Computed values

amorphous In-Ga mixed oxide with a molar In-to-Ga ratio of 2:1, O atom (bonded to 1 In and 2 Ga; 2.94 Å from the defect) at interstitial H (charge +1; as a hydroxyl; nearest metals In at 2.5 Å, Ga at 2.6 Å, In at 2.6 Å, Ga at 2.8 Å and In at 2.8 Å) by HSE06 on r2SCAN geometries (remark: such values missed their lab check; a learned potential made the glass) -> electric quadrupole coupling constant C_Q of the O-17 nucleus 6.68 MHz
amorphous In-Ga-Zn oxide (In:Ga:Zn = 2:3:1), O atom (bonded to 3 Ga at 1.86 to 1.93 Å), defect-free, quenched sample 7 by r2SCAN with semicore states (remark: such values missed their lab check; a learned potential made the glass) -> electric quadrupole coupling constant C_Q of the O-17 nucleus 4.91 MHz
amorphous Ga-Zn oxide (Ga:Zn = 5:1), O atom (neighbours Ga at 1.86 Å (which has 4 O), Ga at 1.90 Å (5 O), Ga at 2.13 Å (5 O), Zn at 2.15 Å (3 O); 3.45 Å from the defect) at an O vacancy (charge 0; the missing O was bonded to 2 Ga and 1 Zn; nearest metals Zn at 1.6 Å, Ga at 1.7 Å, Ga at 1.7 Å, Ga at 3.2 Å and Ga at 3.7 Å) by LAK on r2SCAN geometries (remark: such values missed their lab check; a learned potential made the glass) -> electric quadrupole coupling constant C_Q of the O-17 nucleus -1.73 MHz, quadrupolar asymmetry parameter ηQ 0.52
amorphous In-Zn oxide (In:Zn = 2:1), O atom (bonded to 2 In and 2 Zn at 1.95 to 2.21 Å), defect-free, quenched sample 5 by LAK on r2SCAN geometries (remark: such values missed their lab check; a learned potential made the glass) -> electric quadrupole coupling constant C_Q of the O-17 nucleus 1.62 MHz
amorphous In-Ga mixed oxide with a molar In-to-Ga ratio of 1:2, O atom (bonded to 3 Ga; 3.18 Å from the defect) at an O vacancy holding one H (charge -1; as H on metal; the missing O was bonded to 2 In and 1 Ga; nearest metals In at 1.9 Å, In at 1.9 Å, Ga at 1.9 Å, In at 3.3 Å and Ga at 3.5 Å) by LAK on r2SCAN geometries (remark: such values missed their lab check; a learned potential made the glass; metals trap two of the electrons, and in HSE06 such forms are almost never as stable as charge +1) -> electric quadrupole coupling constant C_Q of the O-17 nucleus 4.03 MHz
amorphous In-Ga-Zn oxide (In:Ga:Zn = 1:4:1), O atom (bonded to 1 In, 2 Ga and 1 Zn; to 1 In, 1 Ga and 1 Zn without the defect; 3.13 Å from the defect) at an O vacancy (charge 0; the missing O was bonded to 3 Ga; nearest metals Ga at 1.5 Å, Ga at 1.6 Å, Ga at 2.6 Å, Ga at 3.5 Å and Zn at 3.5 Å) by r2SCAN (remark: such values missed their lab check; a learned potential made the glass) -> electric quadrupole coupling constant C_Q of the O-17 nucleus 2.52 MHz, quadrupolar asymmetry parameter ηQ 0.88
amorphous Ga-Zn oxide (Ga:Zn = 1:1), O atom (bonded to 1 Ga and 3 Zn; 3.17 Å from the defect) at an O vacancy holding two H (charge 0; as two H on metals; the missing O was bonded to 1 Ga and 2 Zn; nearest metals Ga at 1.8 Å, Zn at 2.0 Å, Zn at 2.1 Å, Zn at 2.8 Å and Zn at 3.7 Å) by LAK on r2SCAN geometries (remark: such values missed their lab check; a learned potential made the glass) -> electric quadrupole coupling constant C_Q of the O-17 nucleus -2.57 MHz
amorphous In-Ga-Zn-O (In:Ga:Zn = 3:2:1), O atom (bonded to 3 In; 3.47 Å from the defect) at interstitial H (charge -1; as a hydroxyl; nearest metals Ga at 2.3 Å, Ga at 2.5 Å, In at 2.6 Å, In at 3.1 Å and In at 3.2 Å) by r2SCAN (remark: such values missed their lab check; a learned potential made the glass; metals trap two of the electrons, and in HSE06 such forms are almost never as stable as charge +1; includes a lasting rearrangement of the glass) -> electric quadrupole coupling constant C_Q of the O-17 nucleus 5.44 MHz, quadrupolar asymmetry parameter ηQ 0.61